According to r²SCAN, a Zn atom (bonded to 5 O; 3.82 Å from the defect) at interstitial H (charge +1; as a hydroxyl; nearest metals Zn at 2.4 Å, Ga at 2.6 Å, Ga at 2.6 Å, In at 3.1 Å and Zn at 3.2 Å) in a-InGaZnO4 (low density, 5.53 g/cc) (remark: such values missed their lab check; a learned potential made the glass) has a ⁶⁷Zn C_Q of -20.4 MHz and a quadrupole asymmetry parameter η of 0.39.
According to r²SCAN, a Zn atom (bonded to 4 O at 1.90 to 2.11 Å) in In-Ga-Zn oxide (amorphous, 2:1:1 metal atomic ratio) (pristine structure from quench run 7) (remark: such values missed their lab check; a learned potential made the glass) has a ⁶⁷Zn C_Q of 30.3 MHz and a quadrupole asymmetry parameter η of 0.24.
At the HSE06 on r2SCAN geometries level, a Zn atom (bonded to 5 O at 1.99 to 2.43 Å) in In-Ga-Zn oxide (amorphous, 2:2:1 metal atomic ratio) (pristine structure from quench run 6) (remark: such values missed their lab check; a learned potential made the glass) shows a ⁶⁷Zn C_Q of -22.5 MHz.
At the HSE06 on r2SCAN geometries level, a Zn atom (bonded to 3 O; to 4 O without the defect; 1.74 Å from the defect) at an O vacancy (charge 0; the missing O was bonded to 1 Ga and 3 Zn; nearest metals Ga at 1.4 Å, Zn at 1.7 Å, Zn at 2.0 Å, Zn at 2.2 Å and In at 2.9 Å) in In-Ga-Zn oxide (amorphous, 1:1:2 metal atomic ratio) (remark: such values missed their lab check; a learned potential made the glass) shows a ⁶⁷Zn C_Q of 6.3 MHz.
According to HSE06 on r2SCAN geometries, a Zn atom (bonded to 4 O at 1.97 to 2.02 Å) in In-Ga-Zn oxide (amorphous, 5:1:3 metal atomic ratio) (pristine structure from quench run 3) (remark: such values missed their lab check; a learned potential made the glass; the sign means little, as η is near 1) has a ⁶⁷Zn C_Q of -12.9 MHz.
According to HSE06 on r2SCAN geometries, a Zn atom (bonded to 4 O; 3.40 Å from the defect) at an O vacancy holding one H (charge +1; as H on metal; the missing O was bonded to 1 Ga and 3 Zn; nearest metals Ga at 1.7 Å, Zn at 1.9 Å, Zn at 2.5 Å, Zn at 2.6 Å and Zn at 3.2 Å) in In-Ga-Zn oxide (amorphous, 1:1:4 metal atomic ratio) (remark: such values missed their lab check; a learned potential made the glass; includes a lasting rearrangement of the glass) has a ⁶⁷Zn C_Q of 18.8 MHz.
According to LAK on r2SCAN geometries, a Zn atom (bonded to 4 O; 3.39 Å from the defect) at an O vacancy holding two H (charge +2; as one H on metal and a hydroxyl; the missing O was bonded to 2 In and 1 Ga; nearest metals In at 2.1 Å, In at 2.4 Å, Ga at 2.4 Å, Ga at 3.2 Å and Zn at 3.5 Å) in amorphous In-Ga-Zn oxide (In:Ga:Zn = 3:1:2) (remark: such values missed their lab check; a learned potential made the glass; the sign means little, as η is near 1) has a ⁶⁷Zn C_Q of -27.1 MHz.
At the r²SCAN level, a Zn atom (bonded to 4 O; 2.96 Å from the defect) at an O vacancy (charge +2; the missing O was bonded to 1 In, 1 Ga and 2 Zn; nearest metals Zn at 2.0 Å, Ga at 2.1 Å, In at 2.3 Å, Zn at 2.8 Å and Zn at 3.0 Å) in In-Ga-Zn oxide (amorphous, 5:1:6 metal atomic ratio) (remark: such values missed their lab check; a learned potential made the glass) shows a ⁶⁷Zn C_Q of 20.6 MHz and a quadrupole asymmetry parameter η of 0.62.
At the HSE06 on r2SCAN geometries level, a Zn atom (bonded to 4 O; 3.57 Å from the defect) at interstitial H (charge -1; as H on metal; nearest metals Zn at 1.7 Å, Zn at 1.7 Å, Zn at 2.6 Å, In at 3.0 Å and Zn at 3.1 Å) in amorphous indium zinc oxide with an atomic In:Zn ratio of 1:3 (remark: such values missed their lab check; a learned potential made the glass; usually not the lowest form at this charge; includes a lasting rearrangement of the glass; the sign means little, as η is near 1) shows a ⁶⁷Zn C_Q of 13.8 MHz.
According to HSE06 on r2SCAN geometries, a Zn atom (bonded to 4 O; to 5 O without the defect; 3.75 Å from the defect) at interstitial H (charge -1; as H on metal; nearest metals Zn at 1.7 Å, In at 1.9 Å, Zn at 2.8 Å, Zn at 2.9 Å and Zn at 3.2 Å) in In-Ga-Zn oxide (amorphous, 1:3:6 metal atomic ratio) (remark: such values missed their lab check; a learned potential made the glass; usually not the lowest form at this charge) has a ⁶⁷Zn C_Q of -17.4 MHz.
According to r²SCAN, a Zn atom (bonded to 4 O; to 5 O without the defect; 2.76 Å from the defect) at an O vacancy holding one H (charge +1; as H on metal; the missing O was bonded to 4 Zn; nearest metals Zn at 1.7 Å, Zn at 2.1 Å, Zn at 2.8 Å, Zn at 3.2 Å and Zn at 3.6 Å) in amorphous Ga-Zn oxide (Ga:Zn = 1:5) (remark: such values missed their lab check; a learned potential made the glass; includes a lasting rearrangement of the glass) has a ⁶⁷Zn C_Q of 21.2 MHz and a quadrupole asymmetry parameter η of 0.49.
At the HSE06 on r2SCAN geometries level, a Zn atom (bonded to 3 O; 2.83 Å from the defect) at interstitial H (charge -1; as H on metal; nearest metals Zn at 1.6 Å, In at 1.9 Å, Zn at 2.7 Å, Zn at 2.8 Å and Zn at 2.8 Å) in amorphous In-Zn oxide (In:Zn = 1:2) (remark: such values missed their lab check; a learned potential made the glass; the structure isn't a minimum in HSE06; usually not the lowest form at this charge) shows a ⁶⁷Zn C_Q of 47.7 MHz.